{"formula": "elemental silver", "case": "Au at a substitutional site (Au_{Ag}), 1 in 27", "xc": "PET-OMAD-S (machine-learned potential)", "ΔE_sub [eV]": -0.15}
{"formula": "Pd4Al3Ge", "sg": "R3", "case": "Si substituting for Ge, 1 in 4", "xc": "PBE", "ΔE_sub [eV]": -0.32}
{"formula": "WMoTe4", "case": "In substituting for Mo in a sheet, 1 in 6", "xc": "PET-OMat-S (machine-learned potential)", "ΔE_sub [eV]": 1.67}
{"formula": "CdZnSnO4", "sg": "#51", "case": "Bi replacing Sn (Bi_{Sn}), 1 in 4", "xc": "PBE+D3", "remark": "doubtful: it includes the strain energy of another functional's geometry", "ΔE_sub [eV]": 2.27}
{"formula": "TiMoS3Se", "sg": "#156", "case": "Nb replacing Ti (Nb_{Ti}), 1 in 4", "xc": "MACE-MPA-0 (machine-learned potential)", "remark": "doubtful: it includes the strain energy of another functional's geometry", "ΔE_sub [eV]": 0.32}
{"formula": "Cs2FI", "sg": "#127", "case": "Te replacing I (Te_{I}), 1 in 8", "xc": "PBEsol", "ΔE_sub [eV]": 2.40}
{"formula": "zincblende Si0.5Ge0.5", "sg": "#216", "case": "Sb replacing Si (Sb_{Si}), 1 in 16", "xc": "PET-MAD-S 1.6 (machine-learned potential)", "ΔE_sub [eV]": 0.66}
{"formula": "LiScS2", "sg": "#166", "case": "P replacing S (P_{S}), 1 in 26", "xc": "r²SCAN", "ΔE_sub [eV]": 3.38}
{"formula": "IGZO", "sg": "#160", "case": "Hg replacing Ga (Hg_{Ga}), 1 in 4", "xc": "r²SCAN", "remark": "doubtful: it includes the strain energy of another functional's geometry", "ΔE_sub [eV]": 6.11}
{"formula": "Sr2ZnN2", "sg": "#139", "case": "Bi replacing Sr (Bi_{Sr}), 1 in 10", "xc": "PBE", "remark": "doubtful: it includes the strain energy of another functional's geometry", "ΔE_sub [eV]": 2.96}
{"formula": "aurostibite (gold diantimonide)", "case": "Pt replacing Au (Pt_{Au}), 1 in 8", "xc": "PBE", "ΔE_sub [eV]": -0.96}
{"formula": "Li4NF", "sg": "#88", "case": "O replacing N (O_{N}), 1 in 8", "xc": "PBEsol", "ΔE_sub [eV]": -2.23}